{"compound": "ordered Mg0.5Hg0.5O", "space_group": "R-3m", "method": "r2SCAN", "average volume per atom [Å^3/atom]": 13}
{"compound": "WRe2Te4", "space_group": "P-1", "method": "r²SCAN+rVV10", "density ρ [g/cm3]": 10.04, "formation energy ΔEcp relative to the most competing phases [meV atom⁻¹]": -11, "energy of cohesion [eV atom⁻¹]": 5.07}
{"compound": "ReRuOsB6", "space_group": "P-3m1", "method": "Meep, on r²SCAN", "polarization extinction ratio (PER) of the wire grid at 248 nm [dB]": 39.4, "wire-grid polarizer transmittance at 248 nm [%]": 42}
{"compound": "CsNdCuTe3", "space_group": "Cmcm", "method": "r²SCAN+rVV10", "density ρ [g/cm3]": 5.60, "formation energy ΔEcp relative to the most competing phases [meV atom⁻¹]": 68, "density of states at the Fermi energy [per eV per atom]": 0.67}
{"compound": "Bi6TeO12", "space_group": "R-3", "method": "r2SCAN", "shear modulus of elasticity [GPa]": 26, "E [GPa]": 69}
{"compound": "FeAlN2", "space_group": "I-42d", "method": "r2SCAN", "density ρ [g/cm3]": 4.26, "energy of cohesion [eV atom⁻¹]": 5.29}
{"compound": "Mn3Fe2N3", "space_group": "I4/mmm", "method": "r2SCAN", "average volume per atom [Å^3/atom]": 10}
{"compound": "YHfOF5", "space_group": "Pmc21", "method": "r2SCAN", "average volume per atom [Å^3/atom]": 12}
{"compound": "Hf2CoCuSn2", "space_group": "P-4m2", "system": "temperature: 300", "method": "r2SCAN", "phonon thermal conductivity along the c axis at 300 K from r2SCAN Boltzmann transport calculations [W/(m K)]": 11.74}
{"compound": "Ba4Ca2NdAgHf8O24", "space_group": "Pm", "method": "HSE06", "remark": "4f levels left out", "theoretical energy band gap [eV]": 5.5}
{"compound": "IrPS", "space_group": "Pmn21", "method": "r2SCAN", "average volume per atom [Å^3/atom]": 16}
{"compound": "SrO (strontium monoxide)", "space_group": "P63/mmc", "system": "gap: G0W0", "method": "the Bethe-Salpeter equation (on r²SCAN's bands)", "Bethe-Salpeter binding energy Eb of the first singlet exciton [eV]": 0.522, "energy difference ΔE between the first non-dark singlet state and the lowest singlet state [meV]": 0.000, "singlet–triplet energy gap ΔEST [meV]": 41.3}
{"compound": "TbReCo", "space_group": "Cmcm", "method": "r²SCAN, at 300 K with vibrations", "r2SCAN volume at 300 K including vibrational effects [Å^3/atom]": 17.40}
{"compound": "Cs2Ag2Cu2TaVTe8", "space_group": "P21", "method": "r²SCAN+rVV10", "average volume per atom [Å^3/atom]": 33}
{"compound": "MoBO4", "space_group": "I41/amd", "method": "r²SCAN+U", "density ρ [g/cm3]": 5.33, "formation energy ΔEcp relative to the most competing phases [meV atom⁻¹]": 40}
{"compound": "Mg3Si(BO3)2(CO3)2", "space_group": "R-3", "method": "BSE on r²SCAN", "B K-edge XLD [Mb]": 29.50}